DFT results

* layered hexagonal (held flat) Al0.67Sc0.33N with B on 16.7% of the cation sites, clamped to the wurtzite phase's (0001) plane at +2% biaxial strain, one quasi-random Al24Sc16B8N48 cell: DFT-PBEsol (remark: not checked against measurements) lattice constant a 3.287 Å, lattice constant c 4.575 Å
* clean (110) facet of W, MoCl5 adsorbed on a full inhibitor layer of p-toluidine (bound by toluidine → C7H8N* + ½ H2; 2.0 per nm²), 1.48 nm² cell, gas at 10 Pa: transition-state theory on rev-vdW-DF2//r2SCAN+rVV10 (remark: not checked against measurements; each molecule is taken to wait as the bound ion; the adsorbed precursor is ionized, so this holds only at about one per cell; with estimated vibrations) log10 of the equilibrium fractional coverage by the intact molecule, ignoring reactions (400 °C) 0.0
* amorphous InGaZnO4 cooled from the melt at 270 K/ps, In atom (neighbours O at 2.03, 2.11, 2.14, 2.20 and 2.22 Å; nearest metal In at 3.19 Å; 4.32 Å from the defect) at an O vacancy holding one H (charge 0; as H on metal; the missing O was bonded to 1 In, 1 Ga and 1 Zn; nearest metals Zn at 1.7 Å, In at 2.1 Å, Ga at 2.5 Å, Zn at 3.2 Å and Zn at 3.5 Å): LAK on r2SCAN geometries (remark: not checked against measurements; a learned potential made the glass; the isotropic part lacks core polarization; this form is never the stable one in HSE06) isotropic ¹¹⁵In hyperfine coupling 53.0 MHz, principal ¹¹⁵In hyperfine value (smallest in size) 51.1 MHz, principal ¹¹⁵In hyperfine value (middle in size) 51.4 MHz, principal ¹¹⁵In hyperfine value (largest in size) 56.5 MHz
* monoclinic ZrO2, zirconium vacancy defect, charge -3, spin 1/2, about C1 symmetry, nucleus: Zr with 7 O at 1.96 to 2.32 Å, 4.68 Å from the atom with the most spin: DD-PBE0 on HSE06 geometries (remark: this charge is never the stable one; the isotropic part lacks core polarization) axial ⁹¹Zr hyperfine coupling b (A∥ = a + 2b) -0.34 MHz
* 4H-SiC, arsenic incorporated on the carbon sublattice, 4H polytype, hexagonal (h) C site, charge +1: PBEsol (partly with r2SCAN force constants) + T-matrix (remark: not checked against measurements; the defect's scattering is probably a little low; a weak resonance can come from the cell's size) resonant phonon-scattering frequency 5.0 THz
* zinc blende Si0.5Ge0.5 (F-43m, #216), silicon vacancy defect next to tin incorporated on the germanium sublattice, an ordered alloy, charge -2, atom: Sn with 3 Si at 2.74 Å and 3 Ge at 2.92 to 2.93 Å, part of the defect: r2SCAN ΔSCF (remark: such values missed their lab check, which had only other elements; the reference defect: metastable, as the same atoms form a lower defect; one k-point can split like atoms by about 0.3 eV) core-level Sn 3d binding-energy shift (relative to Sn on Ge's site at charge 0) -0.41 eV, initial-state part of the Sn 3d shift (relative to Sn on Ge's site at charge 0) -0.31 eV, final-state (screening) part of the Sn 3d shift (relative to Sn on Ge's site at charge 0) -0.10 eV
* gas-phase (SiH3)2O fragmenting into SiH2(OSiH3) and atomic hydrogen: ωB97M-V//ωB97X-D3(BJ) (remark: not checked against measurements) bond dissociation energy at 0 K 3.97 eV
* clean TiC(100) surface, reaction MoF6 → MoF4* + F* + F* (in which further bonds part too), 1.21 nm² cell: RPBE//r2SCAN+rVV10 (remark: r2SCAN+rVV10 missed its lab check on barriers; a lower path may exist; other bonds change too; the saddle covers only part of the step; the saddle may be that of another motion) transition-state energy (relative to the separated reactants) -1.35 eV, largest barrier from a minimum on the path itself -0.06 eV
* aqueous conversion of [Cu(NO2)(H2O)3] (roughly tetrahedral, singlet, ligand bound by 1 N) to [Cu(NO2)(H2O)] (linear, singlet, ligand bound by 1 N), balanced by liquid water; ligand, in any protonation state: nitrite: PBE0-D3(BJ)/SMD//B3LYP-D4 with no outer waters (remark: not checked against measurements) standard Gibbs energy change at 25 °C -7.9 kJ/mol
* wurtzite-structure AlN with 16.7% of its cation sites occupied by Lu, (0001) film at +1% biaxial strain, one quasi-random Al40Lu8N48 cell, uniform polarization reversal through the layered hexagonal structure: DFT (LDA) (remark: the same calculation in r2SCAN+rVV10 missed its lab check; real films switch at far lower fields) intrinsic coercive field from the path's steepest slope (forward) 26.4 MV/cm, intrinsic coercive field from the path's steepest slope (backward) 26.4 MV/cm
* elementary step CH3CH(CH3)NC(CH3)NC(CH)CH3* → CH3CH(CH3)NCCH3* + CH3C(CH)N* on NiAl(110) with mixed Al/Ni termination: r2SCAN+rVV10//rev-vdW-DF2 (remark: not checked against measurements) reaction energy (each species adsorbed separately) 0.18 eV
* Zr + Ru system (two neutral atoms in free space), lowest electronic state found, relative to the separate atoms: scalar-relativistic r2SCAN (remark: not checked against measurements; r2SCAN's free Zr atom has a configuration that isn't the lowest in CCSD(T)) interaction energy (1.6 Å apart) 0.545 eV, interaction energy (1.8 Å apart) -4.610 eV, interaction energy (2 Å apart) -5.455 eV
* a-In–Ga–Zn–O with cation ratio In:Ga:Zn = 2:3:1, In atom (neighbours O at 2.09, 2.12, 2.18, 2.19 and 2.26 Å; nearest metal Ga at 3.09 Å; 4.0 Å from the defect) at an O vacancy (charge +1; the missing O was bonded to 1 In, 2 Ga and 1 Zn; nearest metals Ga at 1.8 Å, Ga at 2.3 Å, In at 2.3 Å, Zn at 2.8 Å and Ga at 3.4 Å): HSE06 on r2SCAN geometries (remark: not checked against measurements; a learned potential made the glass; this method's Ga and In couplings were 30 to 70% too small in two measured radicals; the isotropic part lacks core polarization; this form is never the stable one in HSE06) isotropic ¹¹⁵In hyperfine coupling 45.6 MHz, principal ¹¹⁵In hyperfine value (smallest in size) 45.1 MHz, principal ¹¹⁵In hyperfine value (middle in size) 45.5 MHz, principal ¹¹⁵In hyperfine value (largest in size) 46.2 MHz
* amorphous Si3N4 substrate covered with NH2 at 4.3 per nm² and NH at 4.3 per nm², etch step (*N)SiF3 + H2O(g) → *NH + SiF3(OH)(g) (H2O breaking the last Si-N back bond; once the site has reacted with 2 HF; the site also has a dative bond to *NH2), at the Si that starts bonded to F at 1.61, F at 1.61, F at 1.63, N at 1.73 and N at 2.15 Å, whose 1.73 Å bond breaks, 1.16 nm² cell: transition-state theory on RPBE//r2SCAN+rVV10 (remark: r2SCAN+rVV10 missed its lab check on barriers; its edge-sharing tetrahedra may be unusually reactive; one patch of a glass that a learned potential made; one site of one small amorphous model; the surface is metastable, as it has a lower form) log10 of the rate of crossing the barrier in s⁻¹ (from the gas at 1 Torr, per free site, 25 °C) -20.8, log10 of the rate of crossing the barrier in s⁻¹ (from the gas at 1 Torr, per free site, 250 °C) -11.4, log10 of the rate of crossing the barrier in s⁻¹ (from the gas at 1 Torr, per free site, 600 °C) -6.2
* α-cristobalite SiO2(101) with 4.9 single silanols per nm², Al atom (in C4H9AlO; bonded to O and C, and to 2 O of the surface) of the adsorbed product of the step O-AlMe(OiPr)* + H → O-Al(OiPr)(CH2)* + H2 (earlier: AlMe2(OiPr) monomer binds at O-H and loses Me as CH4), coverage 0.61 per nm²: r2SCAN ΔSCF on r2SCAN+rVV10 geometries (remark: not checked against measurements; the product may have lower forms) core-level Al 2p3/2 binding-energy shift (relative to Al bonded to O and 2 C in gaseous AlMe2(OiPr)) 0.15 eV, initial-state part of the Al 2p3/2 shift (relative to Al bonded to O and 2 C in gaseous AlMe2(OiPr)) 0.70 eV, final-state (screening) part of the Al 2p3/2 shift (relative to Al bonded to O and 2 C in gaseous AlMe2(OiPr)) -0.55 eV
* Pca2_1 ZrO2:V with 12.5% V and 3.12% charge-compensating vacancies, both on the cation sublattice, stress-free, one quasi-random Zr27V4O64 cell: r2SCAN+rVV10 (remark: not checked against measurements) mean optical permittivity 5.26
* oxygen vacancy with incorporated nitrogen near the interface between amorphous Al2O3 and the amorphous InGa3Zn2O8 beneath it, 0.8 Å into the amorphous InGa3Zn2O8 from interface 2: DFT-r2SCAN (remark: one site in one model; a metastable level in HSE06; the glass itself may hold the carrier; includes a wider rearrangement of the stack; the same calculation in HSE06 missed its lab check) transition level above valence band of amorphous InGa3Zn2O8 (+3/+2) 0.69 eV, transition level above valence band of amorphous InGa3Zn2O8 (+2/+1) 0.29 eV
* gaseous CrO2(OH)2, name: dihydroxodioxochromium: ωB97M-V//ωB97X-D3(BJ) O 2p share of the orbital emptied by vertical ionization 98 %, root-mean-square radius of the orbital emptied by vertical ionization 1.5 Å
* tetragonal WSi2 (I4/mmm, #139), free-standing (110) nanofilm (thickness 0.91 nm), 4 atomic layers, 300 K, current along [1-10]: PBEsol + non-self-consistent spin-orbit coupling on rescaled r2SCAN geometries (remark: not checked against measurements) ballistic conductance per width (Fermi level shifted by -0.2 eV) 6.19 G₀/nm, ballistic conductance per width (Fermi level shifted by -0.1 eV) 6.58 G₀/nm, ballistic conductance per width (Fermi level shifted by +0.1 eV) 5.53 G₀/nm, ballistic conductance per width (Fermi level shifted by +0.2 eV) 5.36 G₀/nm
* amorphous Al2O3 bearing 7.2 OH groups per square nanometer, N atom (bonded to 2 C and Si; accepting an H bond from O) of intact adsorbed SiMe2(NMe2)2, coverage 0.90 per nm²: HSE06 ΔSCF on r2SCAN+rVV10 geometries (remark: its lab check passed, but had no case like this; one small patch, and a learned potential made the glass; the surface is metastable, as it has a lower form) core-level N 1s binding energy (from the vacuum level of the adsorbate-free surface, calibrated to one measured line) 404.66 eV
* 5-layer stack of MoS2 in AbA BaB CbC BcB CbC stacking, sites lettered from the bottom, anions in capitals: HSE06 on r2SCAN+rVV10 geometries (remark: not checked against measurements) valence band maximum relative to the vacuum above (at Γ) -5.743 eV, share of the valence band maximum on layer 1 from the bottom 9 %, share of the valence band maximum on layer 2 from the bottom 37 %, share of the valence band maximum on layer 3 from the bottom 35 %, share of the valence band maximum on layer 4 from the bottom 16 %, share of the valence band maximum on layer 5 from the bottom 3 %
* the gas-phase oxidative addition IrCl(CO)2 + NH3 → IrH(NH2)Cl(CO)2: ωB97X-D3(BJ) N-H distance (broken bond, in the product) 3.03 Å, N-H Mayer bond order (broken bond, in the product) 0.06, Ir-N distance (new bond in the product) 1.93 Å, Ir-N Mayer bond order (new bond in the product) 1.03, Ir-H distance (new bond in the product) 1.56 Å, Ir-H Mayer bond order (new bond in the product) 0.89
* gas-phase reaction MoOCl4 + Si(OH)(CH3)(OSiH3)2 → Mo(OSi(CH3)(OSiH3)2)(OH)Cl4, second reactant: a molecular model of a silanol beside a methyl; surface modeled: a low-k organosilicate: PBE0-D3(BJ)//ωB97X-D3(BJ) (remark: not checked against measurements) reaction enthalpy at 298 K 20.1 kJ/mol
* wurtzite BeO (P63mc), Sb on Be's site, charge +1, no free-carrier scattering, 1e20 defects/cm³: PBEsol (partly with r2SCAN force constants) + T-matrix and Boltzmann transport (remark: the same calculation in r2SCAN missed its lab check on dopants that give free carriers; the defect's scattering is probably a little low) mean phonon-defect scattering rate from the force-constant change alone (3 THz) 420 ns⁻¹, mean phonon-defect scattering rate from the force-constant change alone (4 THz) 280 ns⁻¹, mean phonon-defect scattering rate from the force-constant change alone (6 THz) 190 ns⁻¹, mean phonon-defect scattering rate from the force-constant change alone (8 THz) 110 ns⁻¹, mean phonon-defect scattering rate from the force-constant change alone (12 THz) 130 ns⁻¹, mean phonon-defect scattering rate from the force-constant change alone (16 THz) 140 ns⁻¹
* C2H4 on Ir(111), 1.03 nm² cell: r2SCAN+rVV10//rev-vdW-DF2 (remark: a forced packing, past saturation) mean adsorption energy per adsorbate (negative if bound) (7.8 per nm²) -0.88 eV
* Pca2_1 Hf0.5Zr0.5O2 (111) slab in vacuum (5 cation layers), polar axis c, Hf and Zr in alternate planes, with 2 H2O taken up on each face and 1 × (H⁺ taken off on the positive face and H⁺ added on the negative face) per 45 Å² cell: r2SCAN+rVV10 (remark: not checked against measurements) mean bond length in cation layer 1 (counted from the polarization's positive face) 2.157 Å, mean bond length in cation layer 2 (counted from the polarization's positive face) 2.141 Å, mean bond length in cation layer 3 (counted from the polarization's positive face) 2.140 Å, mean bond length in cation layer 4 (counted from the polarization's positive face) 2.138 Å, mean bond length in cation layer 5 (counted from the polarization's positive face) 2.125 Å
* gas-phase oxidative addition WCp2 + H2O → WHCp2(OH): ωB97M-V//ωB97X-D3(BJ) (remark: this method missed its lab check on transition metals' reaction enthalpies; strong spin-orbit coupling is left out) reaction enthalpy at 298 K -136.3 kJ/mol, Gibbs energy of reaction at 100 °C and 1 bar -70.1 kJ/mol, Gibbs energy of reaction at 200 °C and 1 bar -52.9 kJ/mol, Gibbs energy of reaction at 300 °C and 1 bar -35.8 kJ/mol, Gibbs energy of reaction at 400 °C and 1 bar -19.0 kJ/mol
* P21/c-phase HfO2 with 3.12% of the cation sites taken by V and 1.56% of the anion sites taken by N, stress-free, one quasi-random Hf31VO63N cell: r2SCAN+rVV10 effective coordination number of N 1.0, mean bond length of N 1.622 Å
* solid Ti(C9H18N2O)2 (C9H18N2O has SMILES CC1(C)C[N-]CCOCC[N-]C1), molecular crystal, space group P21/c, 4 formula units per primitive cell, hypothetical packing copied from the Zr analogue: r2SCAN-D4//rev-vdW-DF2 (remark: the same calculation in rev-vdW-DF2 missed its lab check on differences between like compounds) static sublimation energy (no vibrations) 122.5 kJ/mol, sublimation enthalpy at 298 K (estimated as the static energy minus 2RT) 117.5 kJ/mol, D4 dispersion part of the static sublimation energy 84.5 kJ/mol
* vacancy-compensated ZB Al0.83Sc0.17N (4.17% of cation sites and 4.17% of N sites vacant), stress-free, one quasi-random Al38Sc8N46 cell: DFT-PBEsol (remark: not checked against measurements) energy relative to the wurtzite phase 69.8 meV per formula unit
* clean Si(111)-2×2 with adatoms, band of the antisymmetric C-H stretch of CH3 bonded to Si (2 modes per cell) at the reacting site after the step SiH3CH3(g) → SiH2CH3* + H* (at an adatom and the nearest rest atom (bare Si and bare Si)), 1.5 nm² cell: DFT-PBEsol (remark: the product may have lower forms) mean length of the stretching bonds 1.104 Å
* dissociation of adsorbed OH into H* and O* on Mo(110) at an O precoverage of 10.7 nm⁻², 1.12 nm² cell: harmonic transition-state theory on optB88-vdW//rev-vdW-DF2 (remark: the same calculation in rev-vdW-DF2 missed its lab check on clean surfaces' barriers; the layer has a lower arrangement that the search missed) log10 of the forward rate constant in s⁻¹ (200 °C) 1.0, log10 of the forward rate constant in s⁻¹ (300 °C) 3.1, log10 of the forward rate constant in s⁻¹ (400 °C) 4.6